Computed values

r²SCAN on HSE06 geometries run on monoclinic hafnium oxide, defect pair of Nb at the Hf position and C at the O position, charge 0, spin 1/2, on the O site with 4 Hf at a mean 2.20 Å, about C1 symmetry, nucleus: Nb with 6 O at 1.95 to 2.30 Å and 1 C at 2.00 Å, part of the defect, 2.0 Å from the atom with the most spin (remark: not checked against measurements; this charge is never the stable one) finished: ⁹³Nb quadrupolar coupling constant (CQ) = 97.1 MHz